[perturbation theory (r²SCAN)] Ag1 Cu1 Si1 Te3 (Cc, no. 9), temperature: 600, bands: hse06, carriers: electrons, doping: 19: electronic permittivity, as AMSET was given it = 12.9